Relaxed structures from a DFT study of a Ga vacancy near the interface of SiO2 on GaN(1-100)

They can include metastable forms and reference structures, such as a clean host or a free molecule. Learned potentials proposed many of the starting structures, and made any amorphous part.

A periodic cell (Ga79H4N80O70Si35, net moment 1 μB), relaxed in HSE06:
268
Lattice="12.7344 0 0 0 10.3688 0 -0.7418 0.9081 25.2844" pbc="T T T"
N 10.899 4.705 0.417
Ga 10.913 2.732 0.597
N 4.581 4.839 0.63
Ga 1.4 8.047 0.601
N 1.472 10.038 0.597
Ga 1.422 2.8 0.667
N 7.719 4.612 0.699
N 1.405 4.752 0.662
Ga 10.938 7.937 0.653
Ga 7.742 8.019 0.696
N 10.858 9.893 0.652
Ga 4.603 2.882 0.799
Ga 4.557 8.058 0.804
N 4.629 10.013 0.827
Ga 7.737 2.701 0.942
N 7.705 9.99 0.908
Ga 12.53 0.239 1.494
Ga 9.345 5.366 1.544
Ga 12.49 5.428 1.466
N 12.532 2.191 1.553
Ga 2.974 5.483 1.592
N 9.345 7.313 1.62
N 12.558 7.378 1.579
Ga 9.353 0.214 1.728
Ga 2.993 0.283 1.688
N 2.991 2.235 1.676
N 9.411 2.161 1.733
Ga 6.176 5.428 1.652
N 2.926 7.424 1.671
N 6.164 7.371 1.687
Ga 6.153 0.268 1.836
N 6.12 2.207 1.832
N 12.515 4.795 3.339
Ga 12.562 2.852 3.384
N 2.978 4.812 3.431
N 9.347 4.787 3.415
Ga 12.539 7.994 3.417
N 12.543 9.959 3.367
Ga 2.98 2.857 3.493
Ga 9.343 2.857 3.531
N 6.155 4.803 3.493
Ga 2.946 8.026 3.499
Ga 6.161 8 3.524
Ga 9.354 7.958 3.462
N 9.347 9.918 3.523
N 2.972 9.985 3.495
Ga 6.147 2.856 3.602
N 6.151 9.951 3.609
N 10.974 2.092 4.176
Ga 1.356 5.434 4.336
Ga 1.357 0.244 4.367
Ga 10.971 0.16 4.379
N 1.368 2.205 4.367
N 7.773 2.186 4.449
Ga 4.55 5.445 4.401
Ga 7.772 5.428 4.392
Ga 10.953 5.394 4.385
N 1.364 7.38 4.409
N 4.543 7.39 4.424
N 7.763 7.366 4.419
N 10.963 7.377 4.369
Ga 4.543 0.247 4.457
Ga 7.773 0.221 4.454
N 4.541 2.203 4.456
Ga 1.378 2.864 6.182
Ga 7.732 2.859 6.248
N 1.371 4.799 6.186
N 4.558 4.797 6.239
N 7.755 4.791 6.231
N 10.94 4.851 6.191
Ga 1.372 8.003 6.249
Ga 10.956 7.951 6.232
N 10.949 9.947 6.221
N 1.372 9.961 6.204
Ga 4.546 2.846 6.271
Ga 4.545 8.017 6.267
Ga 7.756 7.993 6.26
N 7.751 9.947 6.271
N 4.543 9.969 6.273
N 2.946 2.196 7.142
Ga 2.949 5.434 7.138
Ga 9.397 5.384 7.13
Ga 12.481 5.393 7.122
N 6.149 2.194 7.166
Ga 6.164 5.428 7.155
N -0.186 7.379 7.211
N 2.956 7.384 7.203
N 6.143 7.376 7.17
N 9.354 7.371 7.165
Ga 9.365 10.537 7.157
Ga 12.523 10.545 7.154
Ga 2.942 10.608 7.158
Ga 6.149 10.603 7.161
N -0.033 2.108 7.259
N 9.131 2.091 7.325
Ga 2.951 2.836 8.966
Ga 6.158 2.839 8.997
Ga -0.248 2.864 9.015
N -0.225 4.799 8.996
N 2.95 4.793 8.971
N 6.165 4.791 8.994
N 9.349 4.788 9.005
Ga 6.139 8.014 9.007
Ga 9.366 7.997 8.991
N -0.212 9.952 8.997
N 2.949 9.971 8.988
N 6.142 9.966 8.984
N 9.351 9.955 9.001
Ga 9.338 2.86 9.083
Ga -0.181 8.001 9.057
Ga 2.952 8.023 9.057
N 1.361 2.178 9.865
N 4.556 2.184 9.867
Ga 4.553 5.438 9.875
Ga 7.762 5.406 9.937
Ga 1.367 5.454 9.906
N 7.756 7.356 9.866
Ga 1.371 10.578 9.935
Ga 4.545 10.592 9.905
Ga 7.734 10.619 9.877
Ga 10.941 10.6 9.912
N 7.725 2.209 9.972
N 10.927 2.196 9.956
Ga 10.926 5.416 9.954
N 4.546 7.389 9.98
N 10.951 7.364 9.958
N 1.401 7.397 10.083
Ga 1.373 2.871 11.644
Ga 7.768 8.033 11.648
Ga 4.547 2.844 11.667
N 1.357 4.832 11.718
N 4.557 4.801 11.678
N 4.527 9.957 11.725
N 7.716 9.977 11.675
N 10.944 9.953 11.729
Ga 7.703 2.834 11.832
Ga 10.937 2.848 11.796
N 7.782 4.775 11.802
N 10.902 4.795 11.808
Ga 4.571 8.022 11.845
Ga 10.954 8.005 11.776
N 1.38 9.931 11.758
Ga 1.408 8.011 12.014
N 2.945 2.224 12.52
N -0.167 2.145 12.618
N 9.331 2.144 12.649
N 6.245 7.331 12.61
N 9.316 7.422 12.65
Ga 9.32 10.579 12.594
N 6.081 2.136 12.729
Ga 2.98 5.408 12.654
Ga 6.14 5.375 12.653
Ga -0.205 10.544 12.694
Ga 6.128 10.542 12.665
Ga 2.956 10.612 12.715
Ga -0.217 5.369 12.751
Ga 9.337 5.442 12.814
N -0.246 7.323 12.908
N 3.099 7.366 13.103
H 9.36 2.409 13.634
Si 0.036 2.761 14.247
Si 2.889 2.858 14.162
O 2.88 4.442 14.152
O 5.978 4.402 14.179
O 6.091 9.532 14.184
O 9.156 9.772 14.189
H 2.881 10.277 14.197
Si 5.746 2.835 14.333
O -0.186 4.34 14.25
Si 6.37 7.963 14.254
Si 9.213 8.18 14.255
O -0.231 9.612 14.267
Si 12.145 8.076 14.513
O 9.458 5.047 14.594
O 1.504 2.297 14.783
O 4.264 2.349 14.821
O 5.209 7.074 14.942
Si 3.633 7.479 14.882
O 7.825 7.601 14.888
O 10.601 7.757 14.936
O 11.647 1.934 15.058
O 6.658 2.159 15.446
O 3.69 8.912 15.68
O 2.848 6.448 15.839
O 0.157 7.387 15.758
Si 9.352 4.724 16.163
O 7.892 4.148 16.506
Si 11.361 2.309 16.598
O 10.376 3.554 16.597
Si 7.261 2.719 16.829
O 8.238 1.501 17.156
O 0.025 2.732 17.269
O 9.601 5.884 17.258
Si 3.898 9.16 17.285
O 10.768 1.047 17.405
Si 0.096 7.587 17.376
Si 2.784 6.414 17.469
O 0.401 9.161 17.583
O 2.795 10.29 17.646
O 1.244 6.587 17.927
O 3.629 7.705 17.958
O 5.284 9.625 18.004
O 6.292 2.981 18.076
O 3.416 5.096 18.149
Si 9.359 1.095 18.2
O 11.482 7.287 18.188
Si 1.443 9.987 18.481
Si 10.116 6.551 18.629
Si 0.436 2.507 18.812
O 9.031 10.042 18.805
O 0.816 0.967 19.058
O 1.652 3.461 19.118
O 8.945 7.532 19.144
O 9.424 2.249 19.332
Si 3.104 4.037 19.343
O 4.157 2.829 19.401
Si 5.74 2.575 19.527
Si 5.631 9.86 19.598
O 1.847 9.01 19.676
O 6.044 1.031 19.828
O 11.961 2.939 19.767
Si 8.557 8.92 19.844
O 10.432 5.616 19.937
O 6.942 9 20.046
Si 10.604 2.402 20.431
O 4.315 9.583 20.521
O 6.398 3.421 20.747
O 3.118 4.704 20.803
Si 2.925 8.79 20.837
O 3.337 7.254 20.922
O 10.896 0.922 20.967
O 8.168 5.332 21.162
O 5.482 5.818 21.226
O 9.424 9.116 21.215
Si 9.768 5.088 21.326
O 10.1 3.509 21.485
Si 6.696 4.79 21.547
Si 3.886 5.898 21.529
O 12.06 8.996 21.778
Si 10.716 9.921 21.798
O 2.064 9.162 22.14
O 10.349 5.769 22.711
Si 0.587 9.296 22.788
O 3.491 5.799 23.107
O 0.323 10.881 23.115
O 6.708 4.682 23.17
O 10.533 10.429 23.314
O 2.641 0.892 23.847
O 8.22 11.042 23.834
O 5.439 11.077 23.893
O 8.276 6.608 23.953
Si 9.88 6.467 24.106
O 5.636 6.819 24.133
O 0.559 8.437 24.149
Si 9.751 1.036 24.294
Si 1.109 1.291 24.259
Si 6.905 5.856 24.254
O 10.091 2.599 24.373
O 0.808 2.854 24.355
Si 4.046 6.623 24.368
O 10.443 7.924 24.374
Si 4.041 1.303 24.503
O 4.087 2.895 24.546
O 3.486 8.1 24.524
H 7.033 8.738 24.465
Si 6.87 1.171 24.551
O 6.967 2.742 24.667
H 0.696 6.003 24.984

A periodic cell (Ga79H4N80O70Si35, charge -1, net moment 2 μB), relaxed in HSE06:
268
Lattice="12.7344 0 0 0 10.3688 0 -0.7418 0.9081 25.2844" pbc="T T T"
N 10.899 4.709 0.417
Ga 10.91 2.735 0.607
N 4.583 4.842 0.631
Ga 1.4 8.051 0.608
N 1.472 10.042 0.597
Ga 1.421 2.803 0.673
N 7.718 4.614 0.701
N 1.407 4.755 0.661
Ga 10.935 7.94 0.661
Ga 7.742 8.021 0.703
N 10.856 9.897 0.654
Ga 4.606 2.883 0.81
Ga 4.559 8.06 0.811
N 4.629 10.016 0.828
N 7.704 9.992 0.911
Ga 7.738 2.702 0.957
Ga 12.528 0.244 1.506
Ga 12.493 5.43 1.471
N 12.532 2.195 1.553
Ga 9.344 5.365 1.558
Ga 2.975 5.484 1.599
N 9.344 7.313 1.619
N 12.559 7.381 1.577
Ga 9.352 0.219 1.741
Ga 2.993 0.286 1.695
N 2.99 2.237 1.677
N 9.411 2.165 1.739
Ga 6.177 5.428 1.665
N 2.926 7.427 1.67
N 6.163 7.371 1.688
Ga 6.153 0.27 1.846
N 6.118 2.21 1.839
N 12.519 4.796 3.334
Ga 12.558 2.853 3.393
N 2.978 4.812 3.43
N 9.349 4.781 3.416
Ga 12.537 8.001 3.421
N 12.542 9.963 3.367
Ga 2.981 2.857 3.499
N 6.155 4.8 3.495
Ga 2.947 8.027 3.506
Ga 6.165 7.998 3.534
Ga 9.351 7.961 3.469
N 9.344 9.917 3.525
N 2.97 9.984 3.496
Ga 9.341 2.849 3.556
Ga 6.155 2.85 3.623
N 6.149 9.947 3.61
N 10.979 2.083 4.174
Ga 1.355 5.434 4.34
Ga 1.354 0.245 4.372
N 1.369 2.205 4.364
Ga 4.553 5.441 4.407
Ga 7.775 5.414 4.409
Ga 10.956 5.406 4.382
N 1.364 7.38 4.407
N 4.543 7.387 4.423
N 7.763 7.356 4.418
N 10.963 7.385 4.358
Ga 10.964 10.526 4.403
Ga 4.543 0.244 4.464
Ga 7.773 0.22 4.469
N 4.537 2.2 4.455
N 7.769 2.179 4.454
Ga 1.371 2.862 6.184
N 1.377 4.797 6.184
N 4.558 4.793 6.238
N 7.758 4.769 6.232
N 10.961 4.896 6.176
Ga 10.949 7.944 6.237
N 10.94 9.924 6.226
N 1.369 9.961 6.204
Ga 4.552 2.839 6.276
Ga 7.812 2.807 6.303
Ga 1.372 8.006 6.253
Ga 4.552 8.013 6.271
Ga 7.766 7.992 6.267
N 7.749 9.932 6.271
N 4.542 9.963 6.275
N 2.94 2.193 7.138
Ga 2.953 5.429 7.137
Ga 9.405 5.351 7.124
Ga 12.486 5.399 7.12
Ga 12.503 10.541 7.148
Ga 9.353 0.259 7.167
N 6.134 2.19 7.159
Ga 6.177 5.41 7.15
N 9.352 7.349 7.164
N -0.178 7.381 7.213
N 2.958 7.38 7.201
N 6.144 7.363 7.168
Ga 2.941 10.606 7.156
Ga 6.159 10.608 7.158
N -0.033 2.097 7.253
N 9.246 2.117 7.261
Ga 2.948 2.829 8.962
Ga 6.17 2.821 8.987
Ga 9.334 2.808 8.983
Ga 12.468 2.85 9.002
N -0.225 4.79 8.991
N 2.95 4.788 8.97
N 6.165 4.779 8.993
N 9.348 4.768 9.001
Ga 6.145 8.006 9
Ga 9.365 7.994 8.978
N -0.213 9.946 8.998
N 9.351 9.937 9.004
N 2.948 9.966 8.988
N 6.142 9.957 8.983
Ga -0.185 7.999 9.055
Ga 2.953 8.019 9.054
N 1.356 2.175 9.861
N 4.553 2.178 9.864
Ga 1.362 5.445 9.899
Ga 4.557 5.43 9.867
Ga 7.771 5.386 9.924
Ga 10.916 5.398 9.939
N 7.756 7.341 9.864
Ga 1.366 10.577 9.926
Ga 4.549 10.588 9.897
Ga 7.743 10.623 9.864
Ga 10.932 10.596 9.902
N 7.719 2.204 9.986
N 10.921 2.186 9.955
N 4.546 7.382 9.978
N 10.951 7.35 9.954
N 1.402 7.39 10.083
Ga 1.367 2.865 11.634
Ga 7.767 8.026 11.636
Ga 4.548 2.837 11.658
N 1.356 4.828 11.715
N 4.556 4.796 11.676
N 10.943 9.945 11.727
N 4.525 9.952 11.722
N 7.713 9.969 11.672
Ga 7.704 2.826 11.817
Ga 10.925 2.84 11.775
N 7.781 4.77 11.804
N 10.9 4.788 11.806
Ga 4.573 8.018 11.835
Ga 10.95 7.998 11.762
N 1.379 9.927 11.755
Ga 1.404 8.007 12.002
N 2.942 2.223 12.518
N -0.172 2.142 12.616
Ga 2.979 5.403 12.646
Ga 6.142 5.368 12.646
N 6.244 7.326 12.609
N 9.315 7.417 12.647
Ga 9.316 10.574 12.583
N 6.076 2.132 12.735
N 9.329 2.138 12.65
Ga -0.222 5.362 12.74
Ga -0.21 10.54 12.684
Ga 6.129 10.539 12.655
Ga 2.955 10.609 12.706
Ga 9.336 5.435 12.803
N -0.246 7.318 12.905
N 3.101 7.362 13.104
H 9.362 2.401 13.634
Si 0.033 2.761 14.237
Si 2.884 2.858 14.156
O -0.189 4.339 14.249
O 2.875 4.442 14.151
O 5.971 4.402 14.181
Si 6.37 7.963 14.247
Si 9.213 8.178 14.245
O 6.089 9.531 14.183
O 9.158 9.77 14.185
H 2.879 10.28 14.19
Si 5.738 2.833 14.328
O -0.23 9.611 14.265
Si 12.143 8.075 14.501
O 9.459 5.053 14.594
O 1.499 2.299 14.783
O 4.256 2.351 14.826
O 5.211 7.08 14.949
Si 3.634 7.477 14.871
O 7.826 7.603 14.887
O 10.601 7.757 14.935
O 11.646 1.94 15.062
O 6.646 2.163 15.453
O 3.682 8.909 15.678
O 2.851 6.448 15.837
O 0.154 7.388 15.754
Si 9.352 4.732 16.159
O 7.893 4.155 16.508
Si 11.362 2.321 16.597
O 10.377 3.565 16.606
Si 7.255 2.729 16.826
O 8.235 1.513 17.161
O 0.025 2.741 17.274
O 9.595 5.889 17.261
Si 3.896 9.159 17.278
O 10.768 1.061 17.41
Si 0.094 7.589 17.368
Si 2.784 6.417 17.463
O 0.4 9.162 17.583
O 2.796 10.291 17.646
O 1.244 6.591 17.924
O 3.629 7.707 17.96
O 5.282 9.626 18.001
O 6.292 2.994 18.079
Si 9.358 1.108 18.201
O 3.412 5.1 18.15
O 11.483 7.289 18.188
Si 1.443 9.988 18.479
Si 10.115 6.557 18.628
Si 0.435 2.509 18.814
O 9.03 10.054 18.807
O 0.816 0.968 19.056
O 1.653 3.46 19.126
O 8.948 7.543 19.144
O 9.422 2.26 19.336
Si 3.102 4.044 19.346
O 4.158 2.839 19.409
Si 5.741 2.582 19.527
Si 5.629 9.865 19.592
O 1.847 9.012 19.675
O 6.042 1.037 19.821
O 11.962 2.943 19.772
Si 8.558 8.931 19.844
O 10.43 5.625 19.939
O 6.942 9.007 20.043
Si 10.603 2.41 20.435
O 4.314 9.59 20.517
O 6.402 3.422 20.75
O 3.111 4.716 20.804
Si 2.924 8.796 20.837
O 3.342 7.262 20.925
O 10.894 0.928 20.966
O 8.167 5.336 21.161
O 5.48 5.816 21.225
O 9.423 9.126 21.215
Si 9.768 5.098 21.331
O 10.102 3.519 21.486
Si 3.885 5.904 21.535
Si 6.697 4.792 21.552
O 12.059 9.007 21.779
Si 10.714 9.93 21.804
O 2.062 9.17 22.137
O 10.351 5.779 22.712
Si 0.586 9.307 22.792
O 3.487 5.805 23.11
O 0.325 10.891 23.115
O 6.708 4.681 23.171
O 10.53 10.441 23.315
O 2.642 0.899 23.847
O 8.217 11.051 23.835
O 8.274 6.603 23.945
O 5.438 11.086 23.894
Si 9.879 6.471 24.114
O 5.637 6.816 24.124
O 0.56 8.446 24.149
Si 9.747 1.043 24.303
Si 1.109 1.297 24.265
Si 6.905 5.854 24.261
O 10.088 2.606 24.375
O 0.808 2.86 24.355
Si 4.048 6.626 24.376
O 10.434 7.932 24.372
Si 4.04 1.309 24.51
O 4.083 2.901 24.549
O 3.492 8.105 24.524
H 7.028 8.739 24.47
Si 6.868 1.177 24.56
O 6.963 2.748 24.675
H 0.7 6.004 24.983

A periodic cell (Ga79H4N80O70Si35, charge -2, net moment 1 μB), relaxed in HSE06:
268
Lattice="12.7344 0 0 0 10.3688 0 -0.7418 0.9081 25.2844" pbc="T T T"
N 10.901 4.703 0.417
Ga 10.911 2.719 0.618
N 4.587 4.834 0.629
Ga 1.396 8.046 0.617
N 1.477 10.035 0.593
Ga 1.419 2.794 0.672
N 7.718 4.612 0.699
N 1.412 4.75 0.661
Ga 10.937 7.932 0.673
Ga 7.75 8.015 0.713
N 10.857 9.889 0.654
Ga 4.609 2.871 0.809
Ga 4.561 8.054 0.817
N 4.632 10.009 0.829
N 7.707 9.984 0.91
Ga 7.744 2.693 0.954
Ga 12.529 0.247 1.519
N 12.545 2.19 1.533
Ga 12.496 5.412 1.489
Ga 9.35 5.348 1.577
Ga 2.975 5.474 1.602
N 9.346 7.3 1.624
N 12.562 7.368 1.578
Ga 2.994 0.281 1.698
N 2.995 2.23 1.672
N 9.397 2.163 1.718
Ga 6.181 5.419 1.671
N 2.928 7.418 1.669
N 6.165 7.363 1.69
Ga 9.357 0.225 1.754
Ga 6.159 0.265 1.849
N 6.119 2.204 1.835
N 12.52 4.776 3.337
Ga 12.488 2.8 3.425
N 2.983 4.806 3.43
N 9.356 4.756 3.421
Ga 12.532 7.998 3.428
N 12.553 9.945 3.364
Ga 2.978 2.848 3.496
N 6.16 4.792 3.497
Ga 2.946 8.019 3.508
Ga 6.173 7.99 3.537
Ga 9.362 7.96 3.477
N 9.347 9.905 3.527
N 2.977 9.975 3.495
Ga 6.175 2.84 3.623
Ga 9.439 2.792 3.585
N 6.152 9.939 3.611
N 11.008 2.106 4.29
Ga 1.346 5.416 4.334
Ga 1.351 0.243 4.364
Ga 10.97 0.25 4.392
N 1.38 2.196 4.355
N 4.544 2.196 4.449
N 7.783 2.172 4.449
Ga 4.556 5.433 4.404
Ga 7.792 5.395 4.405
Ga 10.958 5.373 4.393
N 7.767 7.343 4.421
N 1.367 7.367 4.409
N 4.545 7.38 4.424
N 10.966 7.364 4.359
Ga 4.547 0.241 4.46
Ga 7.785 0.219 4.465
Ga 1.356 2.85 6.166
N 1.373 4.79 6.186
N 4.556 4.79 6.239
N 7.757 4.765 6.237
N 10.954 4.939 6.203
Ga 10.945 7.938 6.228
Ga 1.371 8.005 6.247
N 10.935 9.909 6.221
N 1.37 9.957 6.202
Ga 4.549 2.834 6.268
Ga 7.823 2.8 6.292
Ga 4.551 8.011 6.268
Ga 7.765 7.991 6.262
N 7.748 9.929 6.272
N 4.542 9.96 6.276
N 2.936 2.193 7.135
Ga 2.948 5.425 7.128
Ga 6.177 5.406 7.143
Ga 9.398 5.36 7.129
Ga 12.486 5.406 7.121
Ga 12.49 10.538 7.129
Ga 2.937 10.607 7.146
Ga 9.363 0.259 7.155
N 6.128 2.192 7.158
N -0.172 7.386 7.22
N 2.958 7.377 7.202
N 6.141 7.36 7.17
N 9.343 7.356 7.172
Ga 6.163 10.611 7.15
N -0.027 2.088 7.259
N 9.21 2.105 7.298
Ga 2.944 2.83 8.951
Ga 6.169 2.821 8.979
Ga 9.323 2.813 8.992
Ga 12.462 2.852 8.994
N -0.226 4.791 9
N 2.948 4.79 8.971
N 6.162 4.781 8.996
N 9.342 4.772 9.014
Ga -0.187 8.006 9.047
Ga 2.951 8.021 9.046
Ga 6.144 8.01 8.994
Ga 9.361 8.001 8.975
N 9.349 9.939 9.011
N -0.215 9.952 8.998
N 2.946 9.967 8.987
N 6.141 9.96 8.983
N 1.353 2.179 9.861
N 4.548 2.182 9.864
Ga 1.36 5.448 9.896
Ga 4.555 5.432 9.861
Ga 7.766 5.391 9.924
Ga 10.914 5.403 9.935
N 7.752 7.345 9.869
Ga 1.363 10.582 9.916
Ga 4.547 10.592 9.889
Ga 7.743 10.63 9.858
Ga 10.93 10.601 9.896
N 7.707 2.209 10.003
N 10.918 2.191 9.961
N 4.544 7.386 9.979
N 10.95 7.354 9.956
N 1.402 7.393 10.085
Ga 1.365 2.87 11.628
Ga 7.764 8.034 11.633
Ga 4.545 2.843 11.652
N 1.354 4.833 11.719
N 4.553 4.802 11.677
N 4.523 9.958 11.721
N 7.71 9.975 11.674
N 10.942 9.951 11.729
Ga 7.699 2.832 11.822
Ga 10.922 2.845 11.772
N 7.777 4.777 11.813
N 10.897 4.794 11.811
Ga 4.572 8.023 11.828
Ga 10.946 8.005 11.756
N 1.377 9.933 11.754
Ga 1.4 8.012 11.991
N 2.94 2.23 12.52
N -0.172 2.148 12.617
Ga 2.977 5.407 12.643
Ga 6.138 5.374 12.646
N 6.241 7.334 12.613
N 9.313 7.424 12.649
Ga 9.314 10.58 12.578
N 6.069 2.139 12.74
N 9.326 2.144 12.655
Ga -0.224 5.367 12.738
Ga -0.211 10.545 12.679
Ga 6.126 10.546 12.652
Ga 2.952 10.615 12.7
Ga 9.334 5.442 12.801
N -0.248 7.324 12.905
N 3.101 7.367 13.105
H 9.363 2.405 13.639
Si 0.032 2.767 14.234
Si 2.882 2.865 14.155
O 2.874 4.449 14.152
O 5.963 4.411 14.186
Si 6.369 7.972 14.246
Si 9.212 8.187 14.243
O 6.086 9.54 14.185
O 9.158 9.779 14.186
H 2.877 10.291 14.186
Si 5.732 2.841 14.328
O -0.192 4.346 14.252
O -0.231 9.618 14.266
Si 12.141 8.081 14.496
O 9.454 5.063 14.598
O 1.498 2.308 14.787
O 4.251 2.36 14.834
Si 3.633 7.482 14.865
O 7.825 7.615 14.89
O 10.599 7.766 14.937
O 5.211 7.091 14.956
O 11.647 1.944 15.063
O 6.645 2.175 15.453
O 3.676 8.914 15.677
O 2.851 6.454 15.835
O 0.151 7.394 15.752
Si 9.352 4.739 16.16
O 7.892 4.166 16.518
Si 11.361 2.325 16.595
O 10.374 3.568 16.605
Si 7.252 2.739 16.826
O 8.233 1.524 17.163
O 0.022 2.744 17.277
O 9.604 5.892 17.265
Si 3.897 9.161 17.275
O 10.765 1.065 17.408
Si 0.095 7.595 17.364
Si 2.784 6.421 17.46
O 0.403 9.168 17.58
O 2.8 10.295 17.648
O 1.244 6.595 17.92
O 3.63 7.709 17.958
O 5.284 9.628 17.997
O 6.284 2.999 18.076
O 3.41 5.103 18.148
Si 9.357 1.116 18.201
O 11.486 7.298 18.189
Si 1.446 9.989 18.48
Si 10.119 6.563 18.632
Si 0.435 2.51 18.816
O 9.024 10.062 18.804
O 0.818 0.97 19.055
O 1.656 3.459 19.12
O 8.949 7.551 19.137
O 9.426 2.268 19.334
Si 3.102 4.051 19.348
O 4.16 2.848 19.416
Si 5.743 2.588 19.529
Si 5.628 9.868 19.59
O 1.851 9.009 19.671
O 6.041 1.04 19.814
O 11.966 2.944 19.776
Si 8.559 8.936 19.843
O 10.434 5.636 19.944
O 6.942 9.01 20.039
Si 10.604 2.412 20.439
O 4.311 9.597 20.512
O 6.413 3.422 20.746
O 3.101 4.726 20.802
Si 2.925 8.796 20.839
O 3.356 7.265 20.919
O 10.892 0.927 20.959
O 8.17 5.34 21.152
O 5.479 5.806 21.219
O 9.425 9.128 21.209
Si 9.771 5.107 21.339
O 10.104 3.525 21.483
Si 3.887 5.906 21.54
Si 6.703 4.792 21.556
O 12.06 9.009 21.776
Si 10.716 9.932 21.808
O 2.058 9.164 22.132
O 10.355 5.784 22.714
Si 0.584 9.307 22.798
O 3.483 5.808 23.108
O 0.329 10.891 23.111
O 6.718 4.678 23.168
O 10.527 10.444 23.312
O 2.647 0.877 23.841
O 8.214 11.05 23.834
O 8.277 6.594 23.934
O 5.436 11.068 23.89
Si 9.88 6.468 24.128
O 5.637 6.804 24.106
O 0.561 8.443 24.149
Si 9.744 1.04 24.313
Si 1.118 1.29 24.269
O 0.836 2.856 24.346
Si 6.91 5.851 24.267
O 10.084 2.602 24.366
Si 4.052 6.621 24.382
O 10.428 7.934 24.371
Si 4.041 1.296 24.512
O 4.073 2.889 24.543
O 3.501 8.102 24.523
H 7.026 8.726 24.48
Si 6.864 1.169 24.563
O 6.927 2.741 24.664
H 0.7 6.006 24.987
